cubic TiS2 [#227] by HISS+SOC -> calculated max. energy gap near E_F 0.564 eV, calculated gap between the highest occupied and lowest unoccupied levels 0.564 eV [observed: TiS2 (C6, P-3m1): optical gap = 0.7 eV (298 K, Ti1+xS2, x near 0)]
Cu3Au-type VIr3, Pd atom occupying an Ir lattice site, 1 in 24 by PBEsol -> unit-cell parameter a 3.795 Å, average nearest-neighbor distance at the 12-coordinate dopant site 2.699 Å, volumetric strain based on volume per atom 0.084 %
Mg6Pt5Au intermetallic [#10], Ca atom occupying a Mg lattice site (next to 2 Au, 4 Mg and 6 Pt), 1 in 12 by SOGGA11 (remark: doubtful: it includes the strain energy of another functional's geometry) -> substitution energy E_sub 1.17 eV
Ba5Nb4O15 [P-3m1] by PBEsol -> enthalpy of formation -3.02 eV atom⁻¹
Hf4NiSn intermetallic [#124], (101) slab, 6.3 Å film by vdW-DF3-opt2 -> electronic DOS in a window of about ±0.2 eV centered on the Fermi energy 1.115 states/eV per atom
CdRhF6 [R-3] by r2SCAN -> unit-cell parameter a 5.125 Å, cell length c 14.44 Å
ordered GeS0.25Se0.75 [#36], 2D form, 1 layer by HSE06 -> ionization potential (IP) 4.88 eV
Pt2PdNi9 intermetallic [#123], neutral Ni vacancy (site 3 of 4), 48-atom cell, from the pure elements by PET-OMat-S (machine-learned potential) -> E_form 1.34 eV